Computed values

When V2S5 (space group I4/mmm) is calculated with GGA-PBEsol, the formation energy is -0.38 eV per atom.
When InGaPSb (space group Cm) (-0.8% uniaxial strain along [001]) is calculated with GGA-PBEsol, the strain-induced change in total energy is 0.321 meV/atom and the applied uniaxial stress (σ > 0 for tension) is -0.453 GPa.
When Mo2RhPt (space group Pmm2) is calculated with GGA-PBEsol, the a is 2.771 Å, the b-axis lattice constant is 4.422 Å, the c is 4.782 Å, the mass per unit volume is 13.88 g cm⁻³, the ⟨d_NN⟩ is 2.724 Å and the distance from molybdenum to the closest atom in its first coordination shell is 2.720 Å.
We ran GGA-PBEsol on ordered Cd0.5Zn0.5S (space group P3m1) and found that its mean atomic volume is 21.9 Å3/atom.